Simulation summary

Within rev-vdW-DF2, Pt adatom defect on a suspended 1T-PtS₂ monolayer (remark: such values missed their lab check) is found to have a charge-state transition level (0/+1) referenced to the VBM of 0.12 eV, a charge-state transition level (0/+1) under the CBM of 1.64 eV, an ε(+1/0) − E_vac of -6.44 eV, a charge-state transition level (−1/0) referenced to the VBM of 1.88 eV, a charge-state transition level (−1/0) under the CBM of -0.12 eV and an ε(0/-1) − E_vac of -4.68 eV. A surface O atom (bonded to 2 Al, and to Al of the adsorbate; level with the adsorbate-free surface's top heavy atom; one of 3 alike) beside the adsorbed product of the step O-H* + (O)2AlEt* → (O)3Al* + C2H6 (earlier: AlEt3 monomer binds at O-H and loses Et as C2H6, then the grafted group loses Et as C2H6 to another O-H) on hydroxylated α-Al₂O₃ (0001) facet with bridge-bonded OH at a surface concentration of 15.3/nm² (at a coverage of 0.73/nm²) was studied in r2SCAN+rVV10 (remark: the product may have lower forms), where its minimum bond distance r_min(O–Al) equals 1.79 Å, its longest O-Al bond distance equals 1.88 Å and its O(surface)-Al(adsorbate) bond distance equals 1.73 Å. Within r2SCAN ΔSCF on r2SCAN+rVV10 geometries, an F atom (bonded to W; one of 2 alike) of intact adsorbed WF6 on clean (001)-oriented monoclinic HfO₂ surface (at a coverage of 0.95/nm²) (remark: not checked against measurements; the surface is metastable, as it has a lower form; at best metastable, as a reacted form is lower; a bond of the surface opens; less sure, as electrons probably drifted into a level that the hole pulls down) is found to have a F 1s BE shift (reference: F attached to W in WF₆ vapor) of -1.41 eV and a F 1s core-level shift minus its initial-state part, relative to F bonded to W in gas-phase WF₆ of -1.36 eV. The band of the O-H stretch of weakly hydrogen-bonded OH bonded to Si and Y (one mode per cell) at the reacting site after the step Y-O-H* + HfCl4 → Y-O-HfCl3* + HCl (earlier: YCp3 binds at O-H and loses Cp as CpH, then H2O replaces the grafted group's Cp with OH, releasing CpH (twice)) on α-cristobalite SiO₂(101) surface with 4.9 single silanol groups per nm² (cell area 1.6 nm²) was studied in DFT (PBEsol) (remark: another conformer than in r2SCAN+rVV10; one OH had gained or lost an atom beforehand, which the equation doesn't show; the product may have lower forms), where its average length of the bonds undergoing the stretching vibration equals 0.991 Å. Within HSE06 on r2SCAN geometries, N_O at a perfect a-type screw dislocation in the basal plane in ZnO (zinc oxide) (P6₃mc, no. 186) (Burgers vector 1/3⟨11-20⟩, line along ⟨11-20⟩, core structure: shuffle set, in the middle of a six-membered ring, one defect per 12.9 Å of line) (remark: the same calculation in r2SCAN missed its lab check in Si) is found to have a dislocation binding energy for a Fermi level 0.03 eV above the valence band maximum, positive if attractive of 2.71 eV and a dislocation binding energy for a Fermi level 2.46 eV above the valence band maximum, positive if attractive of 0.16 eV. Within PBEsol ΔSCF on r2SCAN+rVV10 geometries, a C atom (in a molecule with no bond to the surface; bonded to 2 H, C and S) of intact adsorbed HexSH on Si(100)(2×1) with 0.5 ML OH and 0.5 ML H paired on each dimer, with OH confined to one side of the row (at a coverage of 0.85/nm²) (remark: its lab check passed, but had no case like this; the surface is metastable, as it has a lower form) is found to have a C 1s core ionization energy (relative to the vacuum level of the surface with no adsorbate, calibrated using one experimental peak) of 290.17 eV. antipolar orthorhombic Pbca Hf₀.₅Zr₀.₅O₂ with a strontium cation fraction of 3.12% and a compensating oxygen-vacancy concentration of 1.56% of O sites (on a (111) polar-phase template at +2% epitaxial strain, in its own energetically favored orientation, one Zr₁₆Hf₁₅SrO₆₃ quasirandom configuration) was studied in r2SCAN+rVV10, where its crystal volume per cation-sublattice site equals 34.50 Å³ and its average in-plane normal stress, (σ1 + σ2)/2, tension positive equals 7.6 GPa. Within r2SCAN+rVV10//rev-vdW-DF2, AlH2(hfac) adsorbed on Al/Cu-terminated θ-CuAl2(101) (hfac: hexafluoroacetylacetonate) (remark: the same calculation in rev-vdW-DF2 missed its lab check on binding energies) is found to have a harmonic Gibbs free energy of adsorption at 10 Pa and 200 °C of -0.90 eV, a harmonic Gibbs free energy of adsorption at 10 Pa and 300 °C of -0.59 eV and a harmonic Gibbs free energy of adsorption at 10 Pa and 400 °C of -0.28 eV.